Simulation summary

AgInSn2 [Pmm2] | WC | theoretical bandgap: 0.00 eV
Ga2InNAs2 [Cm] | HSE | theoretical bandgap: 0.00 eV
ordered Hg0.2Cd0.8S0.2Te0.8 [#160], +1.6% (0001) biaxial strain | rev-vdW-DF2 | theoretical bandgap: 0.00 eV
Y2Sc2AlN5 [#166] | evGW0@r²SCAN | theoretical bandgap: 0.96 eV